Formula  Space group  Theory  Longitudinal wave velocity of the polycrystalline aggregate [km s⁻¹]  Transverse elastic wave velocity in the polycrystal [km s⁻¹]  Debye temperature from elastic constants [K]
monoclinic Nb2Ta4C5N  Cm, no. 8  DFT-PBEsol  6.515  3.577  530.6
monoclinic ordered Mg0.25Cd0.25Zn0.5Te0.25S0.75  Cm, no. 8  DFT-PBEsol  4.512  2.231  260.5
cubic RhW2  Fd-3m, no. 227  SevenNet-l3i5 (machine-learned potential)  5.454  2.552  336.7
Al3BP4  Cm  PET-OMAD-S (machine-learned potential)  8.020  4.474  565.3
cubic CdScLaMg  F-43m, no. 216  SevenNet-0 (machine-learned potential)  3.631  1.591  179.2
triclinic ordered LiCaBr2.5Cl0.5  P1, no. 1  DFT-HSE06  3.315  1.806  198.3
ZrScAg8  P4/m  DFT-PBEsol  4.350  2.178  281.5
orthorhombic CdInMn  Pmmm, no. 47  DFT-PBEsol  3.828  2.214  266.1